Calculated properties

NbV2O6 (Pca21) | r2SCAN+U | crystal density 5.09 g/cm³ | E_hull (compound itself excluded from the hull) 4 meV per atom
V3In2Sn5 (#65) | r2SCAN meta-GGA | magnetic moment per atom 0.00 μB/atom
AuGeNbO5 (P3) | r2SCAN meta-GGA | formation energy per atom -1.82 eV atom⁻¹
Ta3CoB4 (#47) | r2SCAN meta-GGA | magnetic moment per atom 0.00 μB/atom
Ti7Co3Zn2C7 (P4/mmm) | DFT (PBEsol) | V/N 10.4 Å³ per atom
NbNiSi (#63) | the RPA on the bulk modulus (on r2SCAN's orbitals) | B_RPA 216 GPa
AgGaS2 (#156) | r2SCAN meta-GGA | magnetic moment per atom 0.00 μB/atom
FeAlB (#51) | r2SCAN meta-GGA | formation energy per atom -0.14 eV atom⁻¹
Y2(CN2)3 (#167) | r2SCAN+rVV10 | crystal density 2.80 g/cm³ | cohesion energy 6.45 eV atom⁻¹
KBiTiReO6 (R3m) | HSE06 hybrid DFT | formation energy per atom -1.92 eV atom⁻¹
Cs4Cu3AuTe14Se2 (#1) | DD-r2SCANH with spin-orbit coupling | DD-r²SCANH direct–fundamental gap difference Eg,dir − Eg 0.03 eV
NiTi4N3 (#194) | r2SCAN meta-GGA | crystal density 5.69 g/cm³ | cohesion energy 6.23 eV atom⁻¹ | density of states at the Fermi energy 0.633 per eV per atom